Crystal & Symmetry & Case & Functional & Remark & Specific surface energy [J m-2] \\
\hline
SrScCuTe₃ (strontium scandium copper telluride) & P2₁/m & (010) surface, thickness t = 10.5 Å & r2SCAN & - & 0.59 \\
In2Ga2S5Se & C2 & (100) surface, 4.6 Å film & PET-OMat-S (machine-learned potential) & - & 0.23 \\
Co4InS8 & F-43m & (001) surface, 14.4 Å film & HSE06 & doubtful: it includes the strain energy of another functional's geometry & 0.33 \\
Sc-Hf-Rh-Zn compound ScHfRhZn & P4mm & (110) surface, thickness t = 4.6 Å & r2SCAN+SOC & - & 1.58 \\
Ca-Pd-Au compound Ca₆PdAu₅ & Cmmm & (010) surface, thickness t = 22.6 Å & SevenNet-0 (machine-learned potential) & - & 0.41 \\
NpOSe(100) surface & P4/nmm & thickness t = 3.8 Å & PBEsol+U & doubtful: it includes the strain energy of another functional's geometry & 0.22 \\
CoNiCu2 & R3m & (11-20) surface, 5.0 Å film & PET-OMat-S (machine-learned potential) & - & 2.05 \\
BaIrAs2 & Cmcm & (100) surface, 11.5 Å film & HSE12 & doubtful: it includes the strain energy of another functional's geometry & 0.89 \\
L12 SnPt₃(111) surface & - & thickness t = 6.9 Å & PET-OMat-S (machine-learned potential) & - & 1.11 \\
Fe-Co compound Fe₃Co₂ & P4/mmm & (110) surface, thickness t = 5.9 Å & MACE-MPA-0 (machine-learned potential) & - & 2.40 \\
Sc₄PS₄(110) surface & I4/m & thickness t = 11.5 Å & HSEsol & doubtful: it includes the strain energy of another functional's geometry & 1.17 \\
La-Ag-Zn compound LaAg₅Zn₇ & C2 & (100) surface, thickness t = 13.7 Å & LDA & doubtful: it includes the strain energy of another functional's geometry & 1.26 \\